Calculated properties

Calculations on CCu$_{2}$LaRu$_{2}$ (space group P4/mmm) with PBEsol yield a lowest zone-centre optic mode frequency (negative when imaginary) of 101.1 cm-1.